First-principles data

HISS + one-dimensional multiphonon theory with HSE06 coupling predicts that a F_i-H_i pair in monoclinic hafnium dioxide (space group P2_1/c) (overall spin moment 1 μB when the defect charge is +1, 0 μB when it is 0) (remark: the host also self-traps holes; near or past the s-wave limit, so it only shows fast capture; such values missed their lab check badly, and real capture can be far faster) has a direct nonradiative multiphonon hole capture cross section at room temperature, initial charge state 0 of 1.9e-14 cm².